1. CsRbBr₂F₂ (space group Cmcm): DFT (LDA) (remark: doubtful: it includes the strain energy of another functional's geometry) energy of mixing from RbBrF and CsBrF in the I4/mmm structure 7.595 meV/atom